Calculated properties

Calculations on a neutral Se-site vacancy (site 3 of 6) in SnGeSe₂ (P3m1) (36 atoms/cell) with hybrid DFT (HSE06) yield a theoretical widest gap near the Fermi level of 0.443 eV and a theoretical gap between filled and empty levels of 0.443 eV.